Nb5V2Mo5 intermetallic in C2/m, #12 by DFT-r2SCAN → average Bader charge of Nb 0.37 e, average Bader charge of V 0.53 e, average Bader charge of Mo -0.58 e
PtZnGa intermetallic in P4/nmm, #129 by DFT-r2SCAN → average Bader charge of Pt -1.26 e, average Bader charge of Zn 0.51 e, average Bader charge of Ga 0.75 e
Pt6SnTe2 in I4mm by DFT-r2SCAN → average Bader charge of Pt -0.38 e, average Bader charge of Sn 1.25 e, average Bader charge of Te 0.51 e
NaCmI4 in P-1, #2 by r²SCAN+rVV10 → average Bader charge of Na 0.88 e, average Bader charge of Cm 1.81 e, average Bader charge of I -0.67 e
Cu8As (copper arsenide) in I4/mmm, #139 by DFT-r2SCAN → average Bader charge of Cu 0.05 e, average Bader charge of As -0.41 e
Na3NpCl6 (sodium neptunium chloride) in R-3, #148 by r²SCAN+U → average Bader charge of Na 0.89 e, average Bader charge of Np 2.12 e, average Bader charge of Cl -0.80 e
BaCa2Ag3 intermetallic in P4/mmm, #123 by DFT-r2SCAN → average Bader charge of Ba 1.08 e, average Bader charge of Ca 1.34 e, average Bader charge of Ag -1.25 e
Na4NiRhO6 (sodium nickel rhodium oxide) in C2, #5 by r²SCAN+U → average Bader charge of Na 0.86 e, average Bader charge of Ni 1.39 e, average Bader charge of Rh 1.79 e, average Bader charge of O -1.10 e
In2Hf3S6 (indium hafnium sulfide) in C2/m, #12 by DFT-r2SCAN → average Bader charge of In 0.49 e, average Bader charge of Hf 2.13 e, average Bader charge of S -1.23 e
MoFe3Pt4 intermetallic in Pmma, #51 by DFT-r2SCAN → average Bader charge of Mo 1.02 e, average Bader charge of Fe 0.74 e, average Bader charge of Pt -0.81 e
SrIn2Cl8 (strontium indium chloride) in P2/c, #13 by r²SCAN+rVV10 → average Bader charge of Sr 1.65 e, average Bader charge of In 1.69 e, average Bader charge of Cl -0.63 e
Cs2Ce(BO3)2 in R-3m, #166 by DFT-r2SCAN → average Bader charge of Cs 0.86 e, average Bader charge of Ce 2.47 e, average Bader charge of B 2.40 e, average Bader charge of O -1.50 e
La2Pd5Au5 intermetallic in Pmmm, #47 by DFT-r2SCAN → average Bader charge of La 1.75 e, average Bader charge of Pd -0.29 e, average Bader charge of Au -0.41 e
C12H12BrP in C2/m by r²SCAN+rVV10 → average Bader charge of C -0.15 e, average Bader charge of H -0.01 e, average Bader charge of P 2.69 e, average Bader charge of Br -0.72 e
Pb5Bi2S8 in P-3m1 by r²SCAN+rVV10 → average Bader charge of Pb 1.05 e, average Bader charge of Bi 1.33 e, average Bader charge of S -0.99 e
τ-Ni21Al2B6 by DFT-r2SCAN → average Bader charge of Ni -0.10 e, average Bader charge of Al 1.92 e, average Bader charge of B -0.28 e
AgV2(P2O7)2 in P-1 by r²SCAN+U → average Bader charge of Ag 0.77 e, average Bader charge of V 2.22 e, average Bader charge of P 3.89 e, average Bader charge of O -1.48 e
Zr4MoCu3 in P4/mmm by DFT-r2SCAN → average Bader charge of Zr 1.21 e, average Bader charge of Mo -1.20 e, average Bader charge of Cu -1.21 e
URu3B2 in P6/mmm by DFT-r2SCAN → average Bader charge of U 1.37 e, average Bader charge of Ru -0.28 e, average Bader charge of B -0.27 e
Ca2Y3Sn4 intermetallic in P21/c, #14 by DFT-r2SCAN → average Bader charge of Ca 1.38 e, average Bader charge of Y 1.54 e, average Bader charge of Sn -1.85 e
Fe6NiRh5 intermetallic in Immm, #71 by DFT-r2SCAN → average Bader charge of Fe 0.63 e, average Bader charge of Ni -0.27 e, average Bader charge of Rh -0.70 e
C3H11Br3InNSi in P21/c, #14 by r²SCAN+rVV10 → average Bader charge of N -1.53 e, average Bader charge of H 0.11 e, average Bader charge of In 1.51 e, average Bader charge of Si 2.98 e, average Bader charge of C -0.84 e, average Bader charge of Br -0.55 e
Ra4PbO5 (radium lead oxide) in I4, #79 by DFT-r2SCAN → average Bader charge of Ra 1.53 e, average Bader charge of Pb 1.07 e, average Bader charge of O -1.44 e
MgAs2S4 in C2/m, #12 by r²SCAN+rVV10 → average Bader charge of Mg 1.70 e, average Bader charge of As 0.79 e, average Bader charge of S -0.82 e
ScCo2Sn intermetallic in Fm-3m, #225 by DFT-r2SCAN → average Bader charge of Sc 1.46 e, average Bader charge of Co -0.62 e, average Bader charge of Sn -0.22 e
C18H14N8 in P21/c, #14 by r²SCAN+rVV10 → average Bader charge of C 0.36 e, average Bader charge of H 0.31 e, average Bader charge of N -1.34 e
Ti2Pd2AlSb in I-42d by DFT-r2SCAN → average Bader charge of Ti 1.46 e, average Bader charge of Pd -2.06 e, average Bader charge of Al 1.48 e, average Bader charge of Sb -0.29 e
Y2FeRu3 in R-3m by DFT-r2SCAN → average Bader charge of Y 1.58 e, average Bader charge of Fe -0.07 e, average Bader charge of Ru -1.03 e
CrFe2Zn in Cmm2 by DFT-r2SCAN → average Bader charge of Cr 0.23 e, average Bader charge of Fe -0.04 e, average Bader charge of Zn -0.16 e
Dy7C2OI12 in P-1 by r²SCAN+rVV10 → average Bader charge of Dy 1.79 e, average Bader charge of C -1.51 e, average Bader charge of O -1.41 e, average Bader charge of I -0.67 e
YSc2Au intermetallic in Cmcm, #63 by DFT-r2SCAN → average Bader charge of Y 1.12 e, average Bader charge of Sc 0.86 e, average Bader charge of Au -2.85 e
Pt2Bi5 intermetallic in C2/c, #15 by r²SCAN+rVV10 → average Bader charge of Pt -0.89 e, average Bader charge of Bi 0.36 e